Calculated properties

[r2SCAN+rVV10] polar o-phase (Pca21) Hf0.5Zr0.5O2 (111) layer between two grounded V-terminated VN (111) contacts, tFE = 6 cation layers, ordered cations, B1-VN strained to the FE lattice, abrupt monodomain model, P vs. cubic fluorite (remark: not checked against measurements; the electrode is strained by up to 6.9%; an electrode reconstructed): out-of-plane zero-field polarization of the structure in the film's middle (counted from cubic fluorite) = 32.1 μC/cm², electric displacement field in the film's middle = 31.8 μC/cm², out-of-plane strain in the film's middle (relative to the bulk at the same in-plane lattice) = -0.1 %
[r2SCAN+rVV10] short-circuited IrAl(110)/ZrO2(001)/IrAl(110) capacitor with a ferroelectric Pca2_1 film, single-domain film of 8 cation layers, sharp interfaces, IrAl (CsCl structure) strained to the film lattice, P relative to cubic fluorite (remark: not checked against measurements): out-of-plane zero-field polarization of the structure in the film's middle (counted from cubic fluorite) = 58.0 μC/cm², out-of-plane strain in the film's middle (relative to the bulk at the same in-plane lattice) = -0.3 %, mean out-of-plane polar cation-anion offset in the bulk = 0.29 Å
[r2SCAN+rVV10] parallel-plate capacitor of wurtzite-type Al0.67Sc0.33N(0001) with both Pt(111) plates grounded, tFE = 6 cation layers, ordered alloy (minority-cation zigzag chains), Pt (fcc) strained to the FE, abrupt interfaces, single domain (remark: not checked against measurements; the film is so thin that its interfaces distort its middle): out-of-plane zero-field polarization of the structure in the film's middle (counted from the layered hexagonal structure) = 109.1 μC/cm², electric displacement field in the film's middle = 110.0 μC/cm², out-of-plane strain in the film's middle (relative to the bulk at the same in-plane lattice) = 0.2 %
[r2SCAN+rVV10] shorted FeCAP made of (111)-oriented Pca21 Hf0.5Zr0.5O2 and Ru(0001) electrodes, d = 6 cation planes, ordered cation sublattice, hcp Ru strained to be commensurate with the film, one domain, abrupt junctions, P referred to cubic fluorite, added O to outermost cation ratio of 1/4 at the top junction, P↑ (toward the top) (remark: not checked against measurements): out-of-plane zero-field polarization of the structure in the film's middle (counted from cubic fluorite) = 34.2 μC/cm², electric displacement field in the film's middle = 34.7 μC/cm², out-of-plane strain in the film's middle (relative to the bulk at the same in-plane lattice) = 0.0 %, mean out-of-plane polar cation-anion offset in the bulk = 0.17 Å